Formula  Symmetry  System  Theory  Remark  Effective mass of electrons [m₀]
WMoSTeSe2  Pm  -  PBE+D3(BJ)  doubtful  0.54
InGaAl2O6 (indium gallium aluminum oxide)  Cm, No. 8  -  DFT (LDA)  -  0.31
Ga2AlInO6 (gallium aluminum indium oxide)  R3, No. 146  -  revPBE  -  0.26
Sn4SSe2Te  Pm, No. 6  atomically thin sheet, 2-layer stack  rev-vdW-DF2  -  0.17
K2PO3F  Pnma  -  LAK  -  0.52
LaY3Al4O12 (lanthanum yttrium aluminum oxide)  Im-3m, No. 229  -  DFT (PBE)  -  0.50
SnBiSbTe4  R3m  -  rev-vdW-DF2  doubtful: the gap is so narrow that the bands may be inverted  0.11
Bi2NbVO8  I-4m2  -  DFT (PBEsol)  doubtful  2.27
MgZnAl4O8 (magnesium zinc aluminum oxide)  F-43m, No. 216  -  mBJ  -  0.43
ZrHf2TiO8 (zirconium hafnium titanium oxide)  C222, No. 21  -  LDA+U  -  0.84
SnGeSi2O8  P1  -  DFT (PBE)  -  0.66
In3Al2P5  R3m  -  DFT (PBE)  -  0.38
Ga2Al4P2Sb3As  P1  -  DFT (PBEsol)  doubtful  0.36
GeBiSbTe4  R3m, No. 160  -  optB86b-vdW  -  0.10
LuScSi2O7  C2, No. 5  -  DFT (r2SCAN)  -  2.10
Pb4S2SeTe  P2/m, No. 10  -  optB88-vdW  doubtful  0.14
BiSbS3  P21/m  sheet, 1 layer  LDA (VWN)  -  0.16
YGaO3 (yttrium gallium oxide)  R3c, No. 161  -  DFT (r2SCAN)  -  0.45
Cd2Zn3S4Se  R3m, No. 160  -  DFT (LDA)  -  0.11
3R-MoSSe  R3m, No. 160  atomically thin sheet, 1-layer  DFT (LDA)  -  0.54
In4TeSeS2  Cm  sheet, 2 layers  PBE+D3(BJ)  -  0.18
Cu2ScInW4O16  C2, No. 5  -  DFT (r2SCAN)  doubtful  2.88
WSeTe  P-3m1  sheet, 3 layers  GLLB-SC  -  0.36
Cu2WP2Cl2  Fmm2, No. 42  -  PBE+D3(BJ)  doubtful: the gap is so narrow that the bands may be inverted  1.19